Calculations on NbW(0 1 0) surface (Cmmm) (thickness t = 11.2 Å) with GGA-PBE yield a density of states within about 0.2 eV of the Fermi energy of 0.800 states/eV per atom.
With GGA-PBEsol, we obtain for the (010) surface of MoGe2 (Pnma) (3.5 Å film) a density of states within about 0.2 eV of the Fermi energy of 0.658 states/eV per atom.
With GGA-PBEsol, we obtain for CsCNS (Pnma) a theoretical lowest direct bandgap of 4.324 eV.
Calculations on zincblende magnesium selenide(1 1 0) surface (F-43m) (thickness t = 6.3 Å) with r²SCAN yield a conduction band minimum below the vacuum level of 3.0 eV.
Calculations on Ag2TiWO6 (R3) with GGA-PBEsol yield an average volume per atom of 11 A^3/atom.
Calculations on the (11-20) surface of InAu2BiSb2 (R3m) (9.3 Å film) with GGA-PBE yield a WF of 4.3 eV.
Calculations on the O(N) defect (next to 3 In and 3 Sc) in ordered Sc0.4In0.4Ga0.2N (R3m) (substitution level 1/20) with GGA-PBE yield a theoretical widest band gap in the vicinity of the Fermi level of 1.026 eV and a theoretical electronic gap between occupied and empty levels of 0.000 eV.
Calculations on B1 lanthanum monoselenide(1 1 0) surface (thickness t = 17.0 Å) with GGA-PBE yield a WF of 2.2 eV.